Calculated properties

α-quartz SiO$_{2}$(0001), bare surface closed by siloxane (Si–O–Si) bridges, with HF added at 4.9 per nm², recoil ejection of Si(OH)2 from the surface, one run with Si(OH)$_{2}$ recoiling as a unit at an initial 19.47 eV along the outward normal, bound to the surface by 2 Si–O bonds, its Si starting 1.32 Å below the uppermost atom, 1.44 nm² supercell at 0 K / r2SCAN molecular dynamics / θ of ejected SiO(OH)$_{2}$ (from the normal, on clearing the surface) 43 ° / in-plane centre-of-mass kinetic energy of the SiO(OH)$_{2}$ group as it comes free 0.84 eV / rotational and vibrational kinetic energy of SiO(OH)$_{2}$ on leaving the surface 1.34 eV / instantaneous kinetic energy of the substrate atoms as the SiO(OH)$_{2}$ breaks clear 3.21 eV / maximum substrate atom displacement at the moment of SiO(OH)$_{2}$ escape 2.35 Å
surface obtained by adding 28.6 H atoms per nm² to bare Mo(110), recoil ejection of MoH2 from the surface, outward-normal kick to the whole MoH$_{2}$ group, 6 Mo-Mo and 5 Mo-H bonds to the surface, Mo 1.59 Å below the highest atom, 0.84 nm² cell, 0 K, one trajectory, 6.639 eV recoil / r2SCAN molecular dynamics / θ of ejected MoH$_{4}$ (from the normal, on clearing the surface) 20 ° / in-plane centre-of-mass kinetic energy of the MoH$_{4}$ group as it comes free 0.06 eV / rotational and vibrational kinetic energy of MoH$_{4}$ on leaving the surface 0.10 eV / instantaneous kinetic energy of the substrate atoms as the MoH$_{4}$ breaks clear 0.69 eV / maximum substrate atom displacement at the moment of MoH$_{4}$ escape 1.47 Å